First-principles data

According to vdW-DF-cx, Ta4FeP (space group P4/mcc) has a theoretical electronic band gap of 0.0 eV.

According to DFT-r2SCAN, TaMo2CN2 (space group P3m1) has a formation energy per atom of -0.6 eV per atom.